First-principles data

When CoKO2 (#129) is calculated with r2SCAN, for its lowest face, the surface energy is 0.22 J/m² and the ionisation energy of the face is 2.92 eV.
When C6Ga3InSbZr10 (#156) is calculated with PBEsol, for its lowest face, the surface energy is 0.46 J/m² and the work function is 4.60 eV.
We ran r2SCAN, for its lowest face on C3Hf3NZr (#221) and found that its surface energy is 1.73 J/m² and its work function is 3.26 eV.
When TaV4W17PbAs (I4mm) is calculated with r2SCAN, for its lowest face, the surface energy is 0.13 J/m² and the work function is 4.55 eV.
We ran r2SCAN, for its lowest face on Al4V (#11) and found that its surface energy is 0.87 J/m² and its work function is 4.19 eV.
We ran r2SCAN, for its lowest face on Ce24CsO48 (#12) and found that its surface energy is 0.15 J/m² and its work function is 1.89 eV.
When BaZrSn (P4/nmm) is calculated with r2SCAN+rVV10, for its lowest face, the surface energy is 0.30 J/m² and the work function is 2.13 eV.
We ran r2SCAN, for its lowest face on CdHf2O6Sr (#148) and found that its surface energy is 0.73 J/m² and its ionisation energy of the face is 6.05 eV.
When B4Mo4Tl (#71) is calculated with r2SCAN, for its lowest face, the surface energy is 0.33 J/m² and the work function is 4.03 eV.
We ran r2SCAN+rVV10, for its lowest face on Cs4Ga24RbTh10 (#25) and found that its surface energy is 0.13 J/m².
We ran r2SCAN, for its lowest face on O36SnTa2W2Zr12 (#5) and found that its surface energy is 0.43 J/m² and its ionisation energy of the face is 7.55 eV.
When Sc5GeTa18S36 (P312) is calculated with r2SCAN+rVV10, for its lowest face, the surface energy is 0.28 J/m² and the work function is 4.69 eV.